LaSe2 (lanthanum diselenide) (space group Pma2, #28) was studied in r2SCAN, where its a equals 8.523 Å, its unit-cell parameter b equals 4.281 Å and its lattice constant c equals 8.647 Å.
the (110) intermetallic YScZnIn surface (space group F-43m, #216) (slab thickness = 10.0 Å) was studied in r²SCAN+rVV10, where its surface energy σ equals 1.29 J m⁻².
Within r²SCAN-L, a (001)-oriented surface of VP4 (vanadium tetraphosphide) (space group C2/m, #12) (slab thickness = 4.9 Å) is found to have a work function φ of 5.37 eV.
The In_Zr defect in orthorhombic SZO (space group Pnma, #62) (1-in-8 replacement) was studied in HSE06, where its calculated largest eigenvalue gap in the neighborhood of the Fermi level equals 4.864 eV, its calculated E_gap (HOMO-LUMO) equals 0.000 eV, its total magnetic moment per cell equals 1 μB and its maximum site-projected spin moment equals 0.142 μB.
Mo2AsP2 (space group Cm) was studied in r2SCAN, where its calculated E_g equals 0.00 eV.
A (010)-oriented surface of Fe2Nb2O7 (iron niobium oxide) (space group C2/m, #12) (slab thickness = 12.1 Å) was studied in HSE06 (remark: doubtful: this k-mesh is coarse for a metal), where its electron affinity χ equals 3.47 eV.
CuAuBi2Te6 (copper gold bismuth telluride) (space group Cm, #8) was studied in PBE0-1/3 (remark: doubtful: it includes the strain energy of another functional's geometry), where its excess enthalpy over a mechanical mixture of Cmc21 CuBiTe3 and Cmc21 AuBiTe3 equals 1.232 meV/atom.
A neutral As vacancy in AgGeAsO5 (space group C2/c) (32-atom cell) was studied in PBEsol (remark: doubtful: the cell isn't fully relaxed), where its calculated largest eigenvalue gap in the neighborhood of the Fermi level equals 0.649 eV and its calculated E_gap (HOMO-LUMO) equals 0.000 eV.
The (10-10) surface of MgRuAs (space group P-62m) (17.3 Å film) was studied in HSE06, where its work function φ equals 4.14 eV.
Within LDA, Y3Zr2N4 (yttrium zirconium nitride) (space group P-3m1, #164) is found to have a D(E) averaged from about 0.4 eV below to about 0.4 eV above E_F of 0.402 states/eV per atom.
Within PET-OMat-S (machine-learned potential), intermetallic Co2Ag3Al3 (space group Cm, #8) (remark: without LO-TO splitting) is found to have a highest-frequency Γ mode without LO–TO splitting of 305 cm-1.
The neutral Nb_Ta defect in intermetallic TaNbRu5Co (space group P4/mmm, #123) (32 atoms per supercell) was studied in HISS, where its D(E) averaged from about 0.4 eV below to about 0.4 eV above E_F equals 0.794 states/eV per atom.